Q: What does rev-vdW-DF2 give for an adatom of S on free-standing monolayer MoS2 (2H) under 2% biaxial compression (remark: not checked against measurements)?
A: The binding energy of the free neutral atom to the sheet (positive if bound) is 2.10 eV.